Mg2Cu3Zn (R-3m, #166) / r2SCAN+rVV10 / bulk modulus B0: 101 GPa
CaAsP2 (P-1, #2) / r2SCAN meta-GGA / bulk modulus B0: 51 GPa
RuBe3Cd4Sn8P16 (I-4, #82) / r2SCAN meta-GGA / bulk modulus B0: 71 GPa
Ti4NbTe8 (C2/m, #12) / r2SCAN meta-GGA / bulk modulus B0: 48 GPa
TaS5 (P21/m, #11) / r2SCAN+D4 / bulk modulus B0: 31 GPa
orthorhombic BiF3 / r2SCAN meta-GGA / bulk modulus B0: 62 GPa
alpha-Rh2As / r2SCAN meta-GGA / bulk modulus B0: 211 GPa
spinel CdRh2O4 / r2SCAN+rVV10 / bulk modulus B0: 195 GPa
Y3AsS2 (Immm, #71) / r2SCAN meta-GGA / bulk modulus B0: 92 GPa
GdNb2O6 (P-1, #2) / r2SCAN+rVV10 / bulk modulus B0: 128 GPa
Y3HgTe2 (P-3m1, #164) / r2SCAN+rVV10 / bulk modulus B0: 65 GPa
TcFe12 (R-3) / r2SCAN meta-GGA / bulk modulus B0: 165 GPa
Y2Ni12As7 (P-6, #174) / r2SCAN meta-GGA / bulk modulus B0: 159 GPa
Ti2In2N (R-3m, #166) / r2SCAN+rVV10 / bulk modulus B0: 119 GPa
MgNiIr (Imma) / r2SCAN+rVV10 / bulk modulus B0: 181 GPa
RbPO2NH (R-3, #148) / r2SCAN meta-GGA / bulk modulus B0: 33 GPa